Computed values

When CsHTe (I4/m, tetragonal) is calculated with r2SCAN+rVV10, the bulk modulus is 13 GPa. When TmY7Ac8O24 (P-1) is calculated with DFT-HSE06 (remark: 4f levels left out), the computed band gap is 5.85 eV. We ran DFT-HSE06 on LaSc3Te6 (C2/m, monoclinic) and found that its formation energy is -1.55 eV/atom. We ran phonons at Γ and the response to a field (r2SCAN+rVV10) on BiCuS2 (Pnma, orthorhombic) and found that its static permittivity, as AMSET was given it is 24.0 and its polar phonon's effective energy is 23 meV.